GeIrY (Pnma, No. 62) by the RPA on a reaction (on r²SCAN's orbitals) => reaction energy ΔE_r for loss of Y as a solid at the RPA level 1.56 eV per Y atom